Within SevenNet-0+D3(BJ) (machine-learned potential), rhombohedral CaAl2ZrO6 (R32) is found to have a lowest Γ-point phonon frequency excluding acoustic modes (imaginary reported as negative) of -201.0 cm^-1.
Within PBE, LaYTi2O6 (P4/mmm) is found to have an E_f of -3.06 eV per atom.